Q: What does TPSS give for ZnSiN2 (P3m1)?
A: The volume is 10.6 Å³/atom.

Task: estimate the DFT (PBEsol) result for tetragonal V<sub>2</sub>AlO<sub>4</sub> (I4<sub>1</sub>/amd, #141).
Answer: largest spin moment on one atom 1.911 μB